First-principles data

[optB88-vdW] Pt3SSe5 [P3m1]: electronic density of states near the Fermi level (within about 0.2 eV) = 0.146 states/eV per atom